DFT results

AlCl3 adsorbed on AlN(0001), with NH2 on three in four of the top Al atoms and NH3 on the rest, coverage 1.00 per nm², intact by r2SCAN+rVV10 (remark: the slab has an unscreened polarization field) → shortest bond from adsorbate Al to surface N 2.05 Å, shortest hydrogen bond (N-H···Cl, from the surface's H to the acceptor) 2.11 Å, largest change in Al-Cl bond length on adsorption 0.250 Å
Cl in place of one Ni atom 0.2 Å below the Al/Ni-terminated NiAl(110) surface, Cl relaxes off the site by r2SCAN+rVV10 on rescaled rev-vdW-DF2 geometries (remark: the same calculation in rev-vdW-DF2 missed its lab check on pure metals) → substitution energy (Cl taken from gaseous HCl minus ½ H2, Ni returned to ferromagnetic solid Ni) -0.41 eV, segregation energy (from the like site 4.2 Å deep, negative if this site is favored) -5.05 eV
isolated neutral Ne–Ir diatomic system, lowest-energy state found, with respect to the isolated atoms by scalar-relativistic CCSD(T) (remark: not checked against measurements; lacks spin-orbit coupling, which matters here; less sure, as one determinant describes the pair poorly) → interaction energy (0.9 Å apart) 133.3 eV, interaction energy (1 Å apart) 84.26 eV, interaction energy (2.2 Å apart) 0.747 eV
Mo(110) with a terrace O density of 0.9 per nm², etch step *Mo + *O → MoO(g) (the Mo is an adatom, and takes O from the terrace), surface unit cell of 1.12 nm² by r2SCAN+rVV10 (remark: not checked against measurements; a higher saddle may lie on the way; the open-shell product is less sure) → overall barrier (largest rise from any state to a later one, desorption included) 6.62 eV
gaseous CH2(SiMe3)2, name: bis(trimethylsilyl)methane by binary-encounter-Bethe (BEB) theory on Hartree-Fock orbitals with an ωB97M-V threshold → peak total electron-impact ionization cross section 26.4 Å²
a-SiO2 with 4.1 OH/nm², reaction O-SiMe(OMe)2* + H2O → O-SiMe(OH)(OMe)* + MeOH (co-reactant's ligand exchange; following O-H* + SiMe(OMe)3 → O-SiMe(OMe)2* + MeOH; the grafted Si is bonded to one O of the surface), surface cell area 1.45 nm² by transition-state theory on HSE06-D3(BJ)//r2SCAN+rVV10 (remark: r2SCAN+rVV10 missed its lab check on barriers; one patch of a glass that a learned potential made) → log10 of the rate constant of crossing the barrier in s⁻¹ (from the adsorbed state, 300 °C) 1.8, log10 of the rate constant of crossing the barrier in s⁻¹ (from the adsorbed state, 400 °C) 3.1
NH2/NH-terminated β-Si3N4(0001) (6.0 NH2 nm⁻², 6.0 NH nm⁻²), reaction N-H* + SiI4 → N-SiI3* + HI (first ligand exchange), surface cell area 1.50 nm² by transition-state theory on HSE06-D3(BJ)//r2SCAN+rVV10 (remark: r2SCAN+rVV10 missed its lab check on barriers; a lower path may exist) → log10 of the rate of crossing the barrier in s⁻¹ (from the gas at 1 Torr, per free site, 100 °C) -3.8, log10 of the rate of crossing the barrier in s⁻¹ (from the gas at 1 Torr, per free site, 200 °C) -3.2, log10 of the rate of crossing the barrier in s⁻¹ (from the gas at 1 Torr, per free site, 300 °C) -2.8, log10 of the rate of crossing the barrier in s⁻¹ (from the gas at 1 Torr, per free site, 400 °C) -2.5, log10 of the rate constant of crossing the barrier in s⁻¹ (from the adsorbed state, 100 °C) -0.1, log10 of the rate constant of crossing the barrier in s⁻¹ (from the adsorbed state, 200 °C) 2.4
atomic C adsorbed on Sc/Si-terminated ScSi(010) (axes c < a < b) by r2SCAN+rVV10//rev-vdW-DF2 (remark: the same calculation in rev-vdW-DF2 missed its lab check) → formation energy (against CH4(g) and H2(g)) 2.45 eV
the gas-phase dissociative ionization e⁻ + WOBr4 → WBr4⁺ + O + 2 e⁻ by r2SCAN-D4//ωB97X-D3(BJ) (remark: not checked against measurements) → thermochemical threshold energy at 0 K 13.83 eV
HfSiO4 in #141, V_{Si}, charge -2, spin 1, about C2 symmetry, nucleus: Si with 4 O at 1.62 to 1.63 Å, 3.73 Å from the atom with the most spin, mean of 2 alike by HSE06 (remark: this charge is never the stable one; the isotropic part lacks core polarization) → isotropic ²⁹Si hyperfine coupling a -12.7 MHz, axial ²⁹Si hyperfine coupling b (A∥ = a + 2b) -1.42 MHz
P substitution for Ni at the (101) TB in MnP-type NiSi, one impurity atom per 1.01 nm² by PBEsol (remark: not checked against measurements; the fracture surfaces are metastable) → Rice-Wang change in the work of separation per solute atom (negative if embrittling) (solute left where the cleavage finds it) -1.37 eV
aqueous cleavage of the Si-O bond of Si(OSi(OH)3)2F-OSi(OH)3 (a cluster model of SiO2) by water, associative mechanism, in pure water, 3 extra water molecules treated explicitly by r2SCAN-D4/SMD//B3LYP-D4 (remark: this method missed its lab check) → Gibbs energy of the fourth transition state relative to the separated reactants (Si-O breaks, 25 °C) 47.1 kJ/mol, Gibbs energy of the product complex relative to the separated reactants (25 °C) 7.7 kJ/mol
gas-phase dissociative ionization e⁻ + GaCl(NMe2) → Ga(NMe2) + Cl⁺ + 2 e⁻ by PBE0-D3(BJ)//ωB97X-D3(BJ) (remark: not checked against measurements) → thermochemical threshold energy at 0 K 15.51 eV
bixbyite-structure In2O3(111) fluorinated to 3.4 F per nm², ligand transfer F* + Al(CH3)3 → CH3* + AlF(CH3)2, which hands CH3 to a top In atom (originally bonded to 3 O and 3 F), surface unit cell of 1.78 nm² by rev-vdW-DF2//r2SCAN+rVV10 (remark: not checked against measurements) → adsorption energy before reaction (negative if bound) -1.34 eV, reaction energy (from the separated reactants to the separated products) -0.21 eV, reaction energy (from the separated reactants to the adsorbed products, before desorption) -2.28 eV, desorption energy of the gaseous product 2.07 eV
SrSn4 in Cmcm, r2SCAN structure, axes a < c < b by r2SCAN + SOC + Boltzmann transport with a constant mean free path (remark: the same calculation in r2SCAN missed its lab check) → apparent carrier density from the size of the mean Hall coefficient at 295 K 9.35 ×10²² cm⁻³, Hall mobility at 295 K per nm of mean free path 0.416 cm²/(V s)
aqueous cleavage of the Si-O bond of Si(OSi(OH)3)2F-OSi(OH)3 (a cluster model of SiO2) by HF, associative pathway, 3 additional explicit waters, etchant concentration 1 mol/L by ωB97M-V/SMD//B3LYP-D4 (remark: this method missed its lab check) → Gibbs energy of the reactant complex relative to the separated reactants (25 °C) 13.3 kJ/mol, Gibbs energy of the first transition state relative to the separated reactants (Si-F forms and H transfer, 25 °C) 53.0 kJ/mol, Gibbs energy of the first intermediate relative to the separated reactants (adduct, 25 °C) 35.5 kJ/mol, Gibbs energy of the second transition state relative to the separated reactants (H transfer, 25 °C) 46.5 kJ/mol, Gibbs energy of the second intermediate relative to the separated reactants (adduct, 25 °C) 39.2 kJ/mol, Gibbs energy of the third transition state relative to the separated reactants (Si-O breaks, 25 °C) 40.7 kJ/mol
the reaction OSiO* → SiO* + O* on Al/Co-terminated CoAl(110) by harmonic transition-state theory on r2SCAN+rVV10//rev-vdW-DF2 (remark: the same calculation in rev-vdW-DF2 missed its lab check on barriers; the slab's lower magnetic state isn't used) → log10 of the forward rate constant in s⁻¹ (200 °C) 10.0, log10 of the forward rate constant in s⁻¹ (300 °C) 10.5, log10 of the forward rate constant in s⁻¹ (400 °C) 10.9, log10 of the backward rate constant in s⁻¹ (300 °C, per site at unit coverages) 10.5
surface step CH2C(CH)O* + O* → CH2C(C)O* + OH* on the (10-11) face of ruthenium by RPBE//rev-vdW-DF2 (remark: not checked against measurements) → reaction energy (each species adsorbed separately) 0.22 eV
4H-SiC, (V_{C}–V_{Si}) defect complex, 4H stacking, Q = 0 e, electron spin 1, lattice positions Si (hexagonal) and C (quasi-cubic), symmetry ≈ Cs by PBEsol on HSE06 geometries (remark: such values missed their lab check; the ground state is unsure; not corrected for spin contamination; values under 150 MHz may be the supercell's) → zero-field splitting D (spin-spin part only) 1620 MHz, size of the zero-field splitting E (spin-spin part only) 50 MHz
decomposition of adsorbed Hf(NH)Cl4 to adsorbed HfCl4 and adsorbed NH on Hf/N-terminated HfN(100) by harmonic transition-state theory on RPBE//rev-vdW-DF2 (remark: the program warned about an electronic state; the barrier may be too low, as DFT didn't follow the whole path) → log10 of the forward rate constant in s⁻¹ (200 °C) -9.9, log10 of the forward rate constant in s⁻¹ (300 °C) -6.0, log10 of the forward rate constant in s⁻¹ (400 °C) -3.2, log10 of the backward rate constant in s⁻¹ (300 °C, per site at unit coverages) 3.5
t-phase ZrO2 (space group P42/nmc) with 3.12 cation% Ba and 6.25 cation% Ta, no applied stress, one SQS realization with cell contents Zr29Ta2BaO64 by HSE06 (remark: the same calculation in r2SCAN+rVV10 missed its lab check; the tetragonal cell is distorted, and is tetragonal only on average) → mean static permittivity (at fixed strain) 38.0, lowest principal static permittivity (at fixed strain) 18.9, middle principal static permittivity (at fixed strain) 31.9, highest principal static permittivity (at fixed strain) 63.1
a 4-layer stack of H-MoTe2 in AbA BaB AbA BaB stacking, sites lettered from the bottom, anions in capitals by LDA (remark: not checked against measurements) → valence band maximum relative to the vacuum above -4.976 eV, conduction band minimum relative to the vacuum above -4.244 eV
Os2Al3 in #139, O_{i} by RPBE + defect scattering theory (remark: not checked against measurements; spin-orbit coupling would change it) → residual resistivity in the dilute limit (averaged over directions) 51.1 μΩ cm per at.%
zinc-blende InSb, La_{In}, using elemental reference phases for the atomic chemical potentials by r2SCAN+rVV10 with HSE06 band edges (remark: an unsure finite-size correction; not checked against measurements) → formation energy with Fermi level in mid gap -0.57 eV, most stable charge with Fermi level in mid gap 0.00 e